Simulation summary

Task: estimate the ωB97X-D3(BJ) result for the gas-phase ligand-exchange TS for SiH$_{2}$(CH$_{3}$)$_{2}$ + AlH$_{3}$ → SiH$_{3}$CH$_{3}$ + AlH$_{2}$(CH$_{3}$) (singlet PES).
Answer: breaking silicon–carbon bond distance 2.30 angstrom, MBO(Si–C) for the breaking bond 0.51, breaking aluminum–hydrogen bond distance 1.66 angstrom, MBO(Al–H) for the breaking bond 0.46, d(Si–H) of the forming bond 1.69 angstrom and Mayer bond order (MBO) of the Si–H bond being formed 0.42

Q: What does B3LYP-D4/C-PCM give for the first transition state in the aqueous oxidation of the Si-C bond of Si(OH)2F-CH3 (a cluster model of a low-k organosilicate) by HO2⁻ (3 further explicit waters, etchant at 1 mol/L, multistep oxidation; at this point: Si-O forms)?
A: The distance between the central Si and the leaving C is 1.858 angstrom, the imag. freq. (abs. value) is 125 cm-1, the incipient Si–O bond length is 2.348 angstrom and the forming bond–leaving group bond angle is 82 degrees.